Task: estimate the LDA on r²SCAN+rVV10 geometries result for an isolated slab with 8 metal-atom layers built from bulk ferroelectric Pca21 Hf0.5Zr0.5O2 in the (011) orientation (P ∥ c, alternating Hf/Zr planes, 3 H2O(ads) per face and 1 H⁺ moved (P+ face → P− face) per 37 Å²) (remark: not checked against measurements).
Answer: surface energy (mean of both faces, relative to the crystal and free H2O at 0 K) -0.51 J/m² and energy relative to the bulk monoclinic (P21/c) phase and free H2O at 0 K -106.4 meV per cation